First-principles data

Calculations on HfNi₄Hg (F-43m, cubic) with DFT-PBEsol (remark: without LO-TO splitting) yield a highest phonon wavenumber at q = 0 (without LO–TO splitting) of 364 cm⁻¹.
With vdW-DF-cx, we obtain for CrB (P63/mmc) a density of states within about 0.2 eV of the Fermi energy of 0.680 states/eV per atom and an average v_F of 2.832 10⁵ m/s.
With PET-OMat-S (machine-learned potential), we obtain for TiNb5B3 (R3) a mean atomic volume of 15 Å³/atom.
Calculations on Sn3VSe3Te5 (P3m1) (on the lattice of Mo3VSe3Te5) with BEEF-vdW yield a net spin moment of 0.1 μB per atom.
Calculations on C₂N₂S₃ (Pnma, orthorhombic) (keeping the C₂N₂Se₃ lattice) with r2SCAN+D3(BJ) yield a lowest Γ-point phonon frequency excluding acoustic modes (imaginary reported as negative) of 32.25 cm⁻¹.
With DFT-HSE06, we obtain for Rb₂CoF₄ (I4/mmm, tetragonal) (ferromagnetic (101) planes stacked antiferromagnetically) a calculated band-gap energy of 4.4 eV.
Calculations on Mo₃Co₂Cu₃ (R32, rhombohedral) with DFT (LDA) (remark: doubtful: it includes the strain energy of another functional's geometry) yield an E_form of 0.3 eV per atom.
With DFT (LDA), we obtain for Zr₃Au₂In (P4/mmm, tetragonal) (+2% uniaxial strain parallel to [001]) a density of states within about 0.2 eV of the Fermi energy of 0.814 states/eV per atom and an applied uniaxial stress (σ > 0 for tension) of 1.066 GPa.